First-principles data

According to the study of doping limits (r2SCAN, against HSE06's band edges), InGeF7 (P21) has a p-type doping limit relative to the valence band maximum of 0.88 eV. According to r2SCAN+D4, the Nb2TeBr3(010) surface (P-1) has an electron work function of 4.93 eV.